Compound & Space group & System & Theory & Remark & Result \\
\hline
rhombohedral Co$_2$Ni$_5$Ga$_4$Sb$_4$ & R$\bar{3}$m & - & r²SCAN+rVV10 & - & mean atomic volume 15.0 Å3/atom \\
tetragonal molybdenum trioxide (MoO$_3$) & I$\bar{4}$2d & - & r2SCAN & - & magnetic moment 0.00 μB/atom \\
tetragonal CsCdAs & P4/nmm & temperature: 300 & r²SCAN+rVV10 & - & lattice thermal conductivity along [001] at 300 K obtained by solving the BTE with r2SCAN force constants 0.77 W m-1 K-1 \\
triclinic Lu$_3$TaV$_7$SiO$_{24}$ & P1 & - & HSE06 & - & largest site-resolved magnetic moment 0.73 Bohr magnetons; μ_0M_s 0.00 T; energy gain of the FM state over the most stable alternative spin configuration -5 meV per magnetic atom \\
orthorhombic lead zirconate & - & N$_{\mathrm{O}}$ & the study of a defect (r²SCAN, against HSE06's band edges) & - & ΔH$_f$ of the defect at E$_F$ = E$_{VBM}$ + E$_g$/2 in its most favorable growth limit 2.78 eV \\
orthorhombic Al$_8$As$_6$S$_3$ & Cmc2$_1$ & Ge$_{\mathrm{As}}$ & the study of a defect (r²SCAN+rVV10, against HSE06's band edges, with one trapped carrier's self-interaction removed) & - & ΔH$_f$ of the defect at E$_F$ = E$_{VBM}$ + E$_g$/2 in its most favorable growth limit 0.62 eV \\
rhombohedral HfTiRu$_4$Ge$_2$(11$\bar{2}$0) surface & R$\bar{3}$m & - & r2SCAN & - & surface formation energy 2.32 J/m2 \\
cubic Pd$_6$Sn$_2$B & Fm$\bar{3}$m & - & r2SCAN & - & mean atomic volume 15.4 Å3/atom \\
orthorhombic AcTa$_3$O$_9$(010) surface & Pnma & - & r2SCAN & - & surface formation energy 1.26 J/m2 \\
tetragonal PrNbRu$_2$ & P4/mmm & - & r2SCAN & 4f moments left out; the magnetic order is undecided & magnetic moment 0.07 μB/atom \\
orthorhombic GdRu$_2$Si & Cmcm & - & r2SCAN & - & bulk modulus B 158 GPa \\
Hf12Pb5B6Bi4 & P-62m & - & r2SCAN & - & mean atomic volume 21.6 Å3/atom \\
monoclinic Cu$_2$Te$_3$ & C2/m & - & r²SCAN+rVV10 & - & enthalpy of formation 0.00 eV per atom \\
orthorhombic Ba$_4$Pt$_4$CdZn$_2$In & P222 & - & r2SCAN & - & calculated band gap E$_g$ 0.00 eV \\
monoclinic CaYNiTaO$_6$(001) surface & P2$_1$ & against: GaAs & r²SCAN+U & from the mean of two faces 1.5 eV apart; about 1.6 eV more on a face of like energy & ionization potential (semilocal DFT) 5.46 eV; E$_{vac}$ − E$_{CBM}$ (semilocal DFT) 1.40 eV \\
monoclinic AgCdAlTe$_3$ & Cm & - & NEVPT2 & - & Co(II) ⁴T1(F) d–d band energy 0.67 eV; Co²⁺ ⁴T_1(P) band position 2.26 eV \\
rhombohedral Sr$_4$HfO$_6$ & R$\bar{3}$c & - & the study of doping limits (r²SCAN, against HSE06's band edges) & - & n-type doping limit (E$_{CBM}$ − E$_F$) 0.82 eV; p-type Fermi level limit above E$_v$ 1.39 eV \\
hexagonal NbCrSi & P$\bar{6}$2m & - & r2SCAN & - & enthalpy of formation -0.46 eV per atom \\
trigonal ordered Hg$_{0.25}$Zn$_{0.75}$Te & P3m1 & - & r²SCAN+rVV10 & - & mean atomic volume 29.7 Å3/atom \\
orthorhombic Y$_2$SiPoO$_4$ & Pbcm & - & r2SCAN & - & calculated band gap E$_g$ 1.98 eV \\
MnFeH4 & P1 & start: r²SCAN & spin-polarised G0W0@r²SCAN (with r²SCAN+U's spin-orbit coupling added) & - & r2SCAN+G0W0 band gap with SOC 1.13 eV; energy separation between spin-up and spin-down conduction band minima from single-shot GW on r2SCAN with SOC 0.21 eV; energy of the lowest unoccupied d level above the conduction band minimum (G0W0 on r2SCAN, with SOC) 0.00 eV \\
C54-titanium disilicide(001) surface & - & - & r2SCAN & - & surface formation energy 2.00 J/m2 \\
tetragonal Na$_{14}$Li(111) surface & P4$_2$/mnm & - & r2SCAN & - & surface formation energy 0.25 J/m2 \\
hexagonal Sr$_4$Ag$_3$As$_4$ & P6$_3$/mmc & - & PBEsol & - & bulk modulus B 51 GPa \\